Simulation summary

F6KOs (R-3, #148), (11-20) slab, 11.3 Å thin film by r²SCAN → net spin moment 0.4 Bohr magnetons per atom
ordered Hf0.8Zr0.2SSe (P3m1, #156), I_S (site 2 of 5), 1 out of 15 by rVV10 → calculated energy separation between the highest filled and lowest empty states 0.000 eV